Calculated properties

compound, space group, case, method, work function [eV]
Au2Cu3InSn6, "P-3m1, #164", "(10-10)-oriented surface, 7.4 Å thick film", HSE12, 4.50
PtPd4Cu4, "I4/mmm, #139", "(001)-oriented surface, 7.4 Å thick film", rev-vdW-DF2, 5.20
Ca2AgGaN, "P2_1/m, #11", "(001)-oriented surface, 14.7 Å thick film", DFT-HSE06, 2.46
Au6AgSn8, "R-3, #148", "(10-11)-oriented surface, 13.1 Å thick film", HISS, 4.51
Rh2In2Sn, "P-3m1, #164", "(10-10)-oriented surface, 11.5 Å thick film", DFT-r2SCAN, 4.50
MgRh3In2, "P-3m1, #164", "(11-20)-oriented surface, 8.9 Å thick film", DFT-r2SCAN, 4.42
NbW2, "Cmmm, #65", "(100)-oriented surface, 9.5 Å thick film", r²SCAN+SOC, 4.18
AgSn, "I4/m, #87", "(110)-oriented surface, 15.0 Å thick film", r²SCAN+D3(BJ), 4.29